| Compound | Symmetry | Functional | Shear modulus μ [GPa] | Young modulus [GPa] |
|---|---|---|---|---|
| Ba7La16Cu4CoPt4O40 | P1, #1 | r²SCAN+U | 49 | 129 |